{"formula": "C1 N1 Nb2(10-10) surface", "sg": "P63/mmc", "xc": "r2SCAN", "work function [eV]": 3.48}
{"formula": "C1 Fe1 La1", "sg": "P42/mmc", "case": "double counting: fixed, bands: r2scan, kelvin: 600", "xc": "r2SCAN+DMFT at 600 K with a fixed double counting, paramagnetic, with an assumed rate for phonons", "resistivity at 600 K by DMFT [μΩ cm]": 228, "paramagnet's Seebeck coefficient at 600 K by DMFT [μV/K]": -2}
{"formula": "Sn2SbO6", "sg": "P42/mnm", "case": "(110) surface", "xc": "r2SCAN+rVV10", "work function [eV]": 5.10}
{"formula": "La2 O4 Sr1(321) surface", "sg": "I-42d", "xc": "r2SCAN", "surface energy [J/m²]": 0.97}
{"formula": "C5 S7 Sc12", "sg": "P-31m", "case": "spin-orbit: if heavy", "xc": "r2SCAN", "resistivity at 300 K of a square wire 8 nm wide in r2SCAN, with any correction for spin-orbit coupling [μΩ cm]": 40.7}
{"formula": "Ca2WO5", "sg": "Pna21", "xc": "r2SCAN+U", "bulk modulus [GPa]": 103}
{"formula": "stannic selenide (SnSe2)", "sg": "Fd-3m", "case": "neutral point defect v_Se", "xc": "r2SCAN", "energy of a vacancy of the most electronegative element [eV]": 0.97, "change of the net moment by a vacancy [μB]": 0.00}
{"formula": "Ba7Bi8O24", "sg": "R32", "case": "(0001) surface", "xc": "r2SCAN+rVV10", "remark": "perhaps lowered by a distortion", "surface energy [J/m²]": 0.83}
{"formula": "Se2 Sn1 Sr1", "sg": "R-3m", "xc": "r2SCAN+rVV10", "electron mass in the lightest direction [mₑ]": 0.20, "electron mass in the heaviest direction [mₑ]": 0.71, "density-of-states mass of the electrons [mₑ]": 0.28, "electrons' distance to the next band at their edge [eV]": 1.17, "electrons' least distance to the next band, among the states near their edge [eV]": 1.09, "distance from the electrons' edge to the other spin's [eV]": 0.00}
{"formula": "Hg1 Pd1(10-10) surface", "sg": "P63/mmc", "xc": "r2SCAN", "surface energy [J/m²]": 0.71}
{"formula": "B5 Mo1 Sc2(111) surface", "sg": "Cmcm", "xc": "r2SCAN", "work function [eV]": 3.86}
{"formula": "Ba3 S1 Sn1", "sg": "Pnma", "xc": "HSEsol", "calculated least direct gap [eV]": 1.08, "density [g/cm³]": 4.61, "energy above competing phases [meV/atom]": 32}
{"formula": "Cd1 Ge4 O12 Si3", "sg": "P63", "xc": "HSE06", "volume [Å³ per atom]": 20.2}
{"formula": "zinc-blende beryllium monosulfide", "measured": "formation enthalpy -56.1 kcal/mol (298 K)", "xc": "r2SCAN", "formation energy [eV per atom]": -1.23}
{"formula": "Cl1 Mo1 N1", "sg": "Pmmn", "case": "start: r²SCAN", "xc": "G0W0 from r2SCAN", "lifetime of electrons at 2 eV by G0W0 [fs]": 3.6, "inelastic mean free path of electrons at 2 eV by G0W0 [nm]": 0.9, "lifetime of holes at 2 eV by G0W0 [fs]": 7.2, "inelastic mean free path of holes at 2 eV by G0W0 [nm]": 1.2, "inelastic mean free path of electrons at 5 eV by G0W0 [nm]": 0.6}
{"formula": "In1 Ni2 U2", "sg": "P4/mbm", "xc": "r2SCAN", "largest atomic moment [μB]": 2.00, "magnetisation [T]": 0.00, "size of the spin polarisation at Fermi level [%]": 0.00, "lead of parallel spins over the best other order [meV per magnetic atom]": -18}